Calculated properties

With r2SCAN, we obtain for LaRu2AsN (space group Cmcm) an ε2 at 3 eV excluding the intraband (Drude) term of 15 and an ε2 at 5 eV excluding the intraband (Drude) term of 7.5.
Calculations on Ta2Te3 (space group C2/m) with r2SCAN+rVV10 yield an ε2 at 3 eV excluding the intraband (Drude) term of 8.7 and an ε2 at 5 eV excluding the intraband (Drude) term of 11.
Calculations on Sc2Ir3Zn (space group P-3m1) with r2SCAN yield an ε2 at 3 eV excluding the intraband (Drude) term of 9.7 and an ε2 at 5 eV excluding the intraband (Drude) term of 15.
Calculations on LaPt4Bi (space group F-43m) with r2SCAN yield an ε2 at 3 eV excluding the intraband (Drude) term of 19 and an ε2 at 5 eV excluding the intraband (Drude) term of 9.4.
Calculations on Sr4Pt3Si (space group Pmm2) with r2SCAN yield an ε2 at 0.5 eV excluding the intraband (Drude) term of 22, an ε2 at 0.75 eV excluding the intraband (Drude) term of 21, an ε2 at 1 eV excluding the intraband (Drude) term of 14, an ε2 at 1.25 eV excluding the intraband (Drude) term of 14, an ε2 at 1.5 eV excluding the intraband (Drude) term of 13 and an ε2 at 2 eV excluding the intraband (Drude) term of 11.
Calculations on In3Ga3Sn (space group R-3) with r2SCAN yield an ε2 at 3 eV excluding the intraband (Drude) term of 6.6 and an ε2 at 5 eV excluding the intraband (Drude) term of 1.6.
With r2SCAN, we obtain for MoCoB (space group Pnma) an ε2 at 3 eV excluding the intraband (Drude) term of 23 and an ε2 at 5 eV excluding the intraband (Drude) term of 14.
Calculations on Nb4AgAu5 (space group P4/mmm) with r2SCAN yield an ε2 at 3 eV excluding the intraband (Drude) term of 13 and an ε2 at 5 eV excluding the intraband (Drude) term of 7.9.
Calculations on CaMgAg4Zn2 (space group R-3m) with r2SCAN yield an ε2 at 3 eV excluding the intraband (Drude) term of 8.0 and an ε2 at 5 eV excluding the intraband (Drude) term of 3.6.
Calculations on SrInAs (space group Pnma) with r2SCAN+rVV10 yield an ε2 at 3 eV excluding the intraband (Drude) term of 15 and an ε2 at 5 eV excluding the intraband (Drude) term of 6.8.
Calculations on Ba2AuZn3Ga4 (space group P-4m2) with r2SCAN yield an ε2 at 0.5 eV excluding the intraband (Drude) term of 55, an ε2 at 0.75 eV excluding the intraband (Drude) term of 28, an ε2 at 1 eV excluding the intraband (Drude) term of 25, an ε2 at 1.25 eV excluding the intraband (Drude) term of 27, an ε2 at 1.5 eV excluding the intraband (Drude) term of 24 and an ε2 at 2 eV excluding the intraband (Drude) term of 15.
With r2SCAN, we obtain for Ba2CuAl7 (space group P-4m2) an ε2 at 0.5 eV excluding the intraband (Drude) term of 53, an ε2 at 0.75 eV excluding the intraband (Drude) term of 36, an ε2 at 1 eV excluding the intraband (Drude) term of 26, an ε2 at 1.25 eV excluding the intraband (Drude) term of 22, an ε2 at 1.5 eV excluding the intraband (Drude) term of 19 and an ε2 at 2 eV excluding the intraband (Drude) term of 28.
Calculations on Zr2Fe3Ir (space group R-3m) with r2SCAN yield an ε2 at 3 eV excluding the intraband (Drude) term of 18 and an ε2 at 5 eV excluding the intraband (Drude) term of 10.
With r2SCAN, we obtain for AmPd2 (space group Fd-3m) an ε2 at 3 eV excluding the intraband (Drude) term of 13 and an ε2 at 5 eV excluding the intraband (Drude) term of 6.8.
Calculations on Sr2CaZn3Sn4 (space group P-4m2) with r2SCAN yield an ε2 at 3 eV excluding the intraband (Drude) term of 16 and an ε2 at 5 eV excluding the intraband (Drude) term of 5.7.
With r2SCAN, we obtain for Ca3ZnAl3 (space group C2/m) an ε2 at 0.5 eV excluding the intraband (Drude) term of 57, an ε2 at 0.75 eV excluding the intraband (Drude) term of 30, an ε2 at 1 eV excluding the intraband (Drude) term of 25, an ε2 at 1.25 eV excluding the intraband (Drude) term of 30, an ε2 at 1.5 eV excluding the intraband (Drude) term of 25 and an ε2 at 2 eV excluding the intraband (Drude) term of 15.
With r2SCAN, we obtain for SrMgAgAu2 (space group I-4m2) an ε2 at 0.5 eV excluding the intraband (Drude) term of 84, an ε2 at 0.75 eV excluding the intraband (Drude) term of 57, an ε2 at 1 eV excluding the intraband (Drude) term of 25, an ε2 at 1.25 eV excluding the intraband (Drude) term of 14, an ε2 at 1.5 eV excluding the intraband (Drude) term of 11 and an ε2 at 2 eV excluding the intraband (Drude) term of 9.1.
With r2SCAN, we obtain for Ba3Mg9Zn2 (space group Immm) an ε2 at 3 eV excluding the intraband (Drude) term of 6.3 and an ε2 at 5 eV excluding the intraband (Drude) term of 2.1.
With r2SCAN, we obtain for Ni7GeSi2 (space group I4/mmm) an ε2 at 0.5 eV excluding the intraband (Drude) term of 65, an ε2 at 0.75 eV excluding the intraband (Drude) term of 48, an ε2 at 1 eV excluding the intraband (Drude) term of 40, an ε2 at 1.25 eV excluding the intraband (Drude) term of 37, an ε2 at 1.5 eV excluding the intraband (Drude) term of 33 and an ε2 at 2 eV excluding the intraband (Drude) term of 17.
With r2SCAN, we obtain for Hf2PdSi2 (space group P4/mbm) an ε2 at 3 eV excluding the intraband (Drude) term of 16 and an ε2 at 5 eV excluding the intraband (Drude) term of 9.7.
Calculations on LaPtAs (space group I41md) with r2SCAN yield an ε2 at 0.5 eV excluding the intraband (Drude) term of 12, an ε2 at 0.75 eV excluding the intraband (Drude) term of 9.1, an ε2 at 1 eV excluding the intraband (Drude) term of 14, an ε2 at 1.25 eV excluding the intraband (Drude) term of 20, an ε2 at 1.5 eV excluding the intraband (Drude) term of 23 and an ε2 at 2 eV excluding the intraband (Drude) term of 13.
Calculations on CaCu2Si (space group P63/mmc) with r2SCAN yield an ε2 at 3 eV excluding the intraband (Drude) term of 8.3 and an ε2 at 5 eV excluding the intraband (Drude) term of 6.2.
Calculations on La2Zn2In3 (space group Cmcm) with r2SCAN yield an ε2 at 0.5 eV excluding the intraband (Drude) term of 36, an ε2 at 0.75 eV excluding the intraband (Drude) term of 29, an ε2 at 1 eV excluding the intraband (Drude) term of 40, an ε2 at 1.25 eV excluding the intraband (Drude) term of 32, an ε2 at 1.5 eV excluding the intraband (Drude) term of 31 and an ε2 at 2 eV excluding the intraband (Drude) term of 26.
With r2SCAN, we obtain for Ti6O (space group P-31m) an ε2 at 3 eV excluding the intraband (Drude) term of 15 and an ε2 at 5 eV excluding the intraband (Drude) term of 6.0.
Calculations on ScCu2Si3 (space group C2/m) with r2SCAN yield an ε2 at 0.5 eV excluding the intraband (Drude) term of 47, an ε2 at 0.75 eV excluding the intraband (Drude) term of 44, an ε2 at 1 eV excluding the intraband (Drude) term of 32, an ε2 at 1.25 eV excluding the intraband (Drude) term of 29, an ε2 at 1.5 eV excluding the intraband (Drude) term of 26 and an ε2 at 2 eV excluding the intraband (Drude) term of 26.
Calculations on Ca2Ni4ZnSb3 (space group P-4m2) with r2SCAN yield an ε2 at 3 eV excluding the intraband (Drude) term of 6.1 and an ε2 at 5 eV excluding the intraband (Drude) term of 7.0.
With r2SCAN, we obtain for Zr2VPdN (space group P4/mmm) an ε2 at 3 eV excluding the intraband (Drude) term of 12 and an ε2 at 5 eV excluding the intraband (Drude) term of 9.0.
With r2SCAN, we obtain for Co2TiSi (space group Fm-3m) an ε2 at 3 eV excluding the intraband (Drude) term of 34 and an ε2 at 5 eV excluding the intraband (Drude) term of 9.8.
Calculations on TiNbCr4 (space group F-43m) with r2SCAN yield an ε2 at 3 eV excluding the intraband (Drude) term of 23 and an ε2 at 5 eV excluding the intraband (Drude) term of 9.5.
With r2SCAN, we obtain for Mg3Au4 (space group I4/mmm) an ε2 at 0.5 eV excluding the intraband (Drude) term of 75, an ε2 at 0.75 eV excluding the intraband (Drude) term of 54, an ε2 at 1 eV excluding the intraband (Drude) term of 34, an ε2 at 1.25 eV excluding the intraband (Drude) term of 27, an ε2 at 1.5 eV excluding the intraband (Drude) term of 22 and an ε2 at 2 eV excluding the intraband (Drude) term of 11.
Calculations on NbPdZn (space group Cmcm) with r2SCAN yield an ε2 at 0.5 eV excluding the intraband (Drude) term of 70, an ε2 at 0.75 eV excluding the intraband (Drude) term of 51, an ε2 at 1 eV excluding the intraband (Drude) term of 49, an ε2 at 1.25 eV excluding the intraband (Drude) term of 39, an ε2 at 1.5 eV excluding the intraband (Drude) term of 34 and an ε2 at 2 eV excluding the intraband (Drude) term of 20.
With r2SCAN, we obtain for MgCo2B2 (space group Fddd) an ε2 at 0.5 eV excluding the intraband (Drude) term of 71, an ε2 at 0.75 eV excluding the intraband (Drude) term of 20, an ε2 at 1 eV excluding the intraband (Drude) term of 18, an ε2 at 1.25 eV excluding the intraband (Drude) term of 30, an ε2 at 1.5 eV excluding the intraband (Drude) term of 27 and an ε2 at 2 eV excluding the intraband (Drude) term of 15.